rhombohedral In3 N7 Sc4 (R-3m, no. 166), R-3m-ordered, unlike-pair fraction 29% / DFT-PBE / E − E(R3m ordering): 0.553 meV atom⁻¹
Au2In3Sn (R-3m), R-3m order with 50% unlike pairs / revPBE (remark: doubtful: it includes the strain energy of another functional's geometry) / E − E(R3m ordering): -1.231 meV atom⁻¹
monoclinic Ca1 Mg1 O1 S1 (P21/m, no. 11), Pm-ordered, unlike-pair fraction 50% / DFT-PBEsol / E − E(R3m ordering): -5.011 meV atom⁻¹
CuAu-ordered InGaSb2 / HSEsol (remark: doubtful: it includes the strain energy of another functional's geometry) / E − E(R3m ordering): -6.970 meV atom⁻¹
Zn2SSe (P-4m2) / DFT-PBE / E − E(R3m ordering): -2.514 meV atom⁻¹
Al2NP (Ima2) / revPBE+D3(BJ) (remark: doubtful: it includes the strain energy of another functional's geometry) / E − E(R3m ordering): -29.58 meV atom⁻¹
rhombohedral N7 Sc4 Y3 (R-3m, no. 166), R-3m-ordered, unlike-pair fraction 43% / HSEsol (remark: doubtful: it includes the strain energy of another functional's geometry) / E − E(R3m ordering): -1.526 meV atom⁻¹
CuAu-I-type Ga2AsSb, Pm-ordered, unlike-pair fraction 67% / DFT (LDA) (remark: doubtful: it includes the strain energy of another functional's geometry) / E − E(R3m ordering): -4.108 meV atom⁻¹
rhombohedral Mg4 O7 Zn3 (R-3m, no. 166), R-3m-ordered, unlike-pair fraction 14% / MACE-MPA-0 (machine-learned potential) / E − E(R3m ordering): 0.433 meV atom⁻¹
orthorhombic Al1 As2 Ga1 (Ima2, no. 46) / MACE-MPA-0 (machine-learned potential) / E − E(R3m ordering): -0.260 meV atom⁻¹
Sc2OSeTe (P1) / LAK (remark: doubtful: it includes the strain energy of another functional's geometry) / E − E(R3m ordering): -1.443 meV atom⁻¹
monoclinic Ge4 S3 Se1 (Pm, no. 6) / optB88-vdW (remark: doubtful: it includes the strain energy of another functional's geometry) / E − E(R3m ordering): -1.619 meV atom⁻¹
orthorhombic Al2 As1 P1 (Ima2, no. 46) / DFT-HSE06 (remark: doubtful: it includes the strain energy of another functional's geometry) / E − E(R3m ordering): -0.764 meV atom⁻¹
monoclinic Cs4 S3 Sn1 Te1 (Cc, no. 9) / DFT (LDA) (remark: doubtful: it includes the strain energy of another functional's geometry) / E − E(R3m ordering): -9.809 meV atom⁻¹
cubic Ga1 In1 N2 (F-43m, no. 216) / GFN1-xTB (tight binding) / E − E(R3m ordering): 2.515 meV atom⁻¹
cubic Al1 In1 P2 (F-43m, no. 216) / DFT-PBEsol / E − E(R3m ordering): -0.057 meV atom⁻¹